r²SCAN+rVV10 predicts that SrSbF5 in Pbcm, #57 has a ΔEf of -3.3 eV per atom.